PBE0-D3(BJ)//ωB97X-D3(BJ) predicts that the gas-phase dissociative ionization e⁻ + HiPr-amd → (CH3)2CHNC(CH3)NH + iPr⁺ + 2 e⁻ (parent molecule: N,N'-diisopropylacetamidine) has a thermochemical threshold energy at 0 K of 10.63 eV.

CCSD(T)//ωB97X-D3(BJ) gives the gas-phase dissociative ionization e⁻ + Pd(OAc) → Pd + OAc⁺ (rearranged) + 2 e⁻ (remark: not checked against measurements) a thermochemical threshold energy at 0 K of 10.67 eV.

B2GP-PLYP-D3(BJ)//ωB97X-D3(BJ) predicts that the gas-phase ion-pair formation e⁻ + PCl2(SMe) → PCl2⁺ + SMe⁻ + e⁻ (remark: not checked against measurements) has a thermochemical threshold energy at 0 K of 9.49 eV.

PBE0-D3(BJ)//ωB97X-D3(BJ) predicts that the gas-phase dissociative ionization e⁻ + Mo(NtBu)2Br2 → Mo(NtBu)2Br + Br⁺ + 2 e⁻ (remark: not checked against measurements) has a thermochemical threshold energy at 0 K of 15.40 eV.